First-principles data

- intermetallic Ni11Zn (space group No. 12): r²SCAN energy of formation -0.03 eV/atom
- Ta5GeC4 (space group No. 166), without spin polarization: r²SCAN energy of formation -0.57 eV/atom
- barium mercury oxide (BaHgO2) (space group No. 166): r2SCAN+rVV10 energy of formation -1.79 eV/atom
- manganese chromium chloride (Mn2CrCl6) (space group No. 136): r2SCAN+U energy of formation -1.51 eV/atom
- aluminium oxide hydroxide (AlO(OH)) (space group No. 8): PBE0 energy of formation -2.38 eV/atom; vs observed: AlO(OH) (boehmite, Cmcm): formation enthalpy = -1000 kJ/mol (298 K)
- strontium silver zirconium sulfide (Sr2Ag2ZrS5) (space group No. 12): r²SCAN energy of formation -1.56 eV/atom
- barium nickel manganese oxide (Ba2NiMn2O5) (space group No. 119): r²SCAN energy of formation -2.08 eV/atom
- lithium nickel cobalt oxide (Li2Ni3CoO8) (space group No. 2): r2SCAN+U energy of formation -1.22 eV/atom